Simulation summary

Compound  Space group  System  Functional  Remark  E_vac − E_CBM [eV]  observed
Bi₃SbSeSTe₄  -  2D slab  r2SCAN+rVV10  doubtful  4.30  -
wurtzite InP  P6₃mc  (112̄0) slab, 4.2 Å film  PBE+D4  -  3.58  InP (F-43m): electron affinity = 4.38 eV (p-type)
Al₂CS  R3̄m  (112̄0) slab, 9.6 Å film  rev-vdW-DF2  -  4.62  -
alpha-ZnCl₂  -  (110) slab, 9.7 Å film  PBE+D3  -  3.85  -
2H-WTe₂  P6₃/mmc  2D slab, 4 layers  HSE06@PBE  -  3.46  -
Nb2CO2Se  P21  (100) surface, 5.4 Å film  HSE06@PBE  -  3.58  -
MgZnSe2  -  (11-20) film, about 8 Å thick, with O for the outermost Se  DFT-PBE  -  3.44  -
GaIn₅Se₃Te₂S  -  2D slab  DFT-PBEsol  doubtful  3.99  -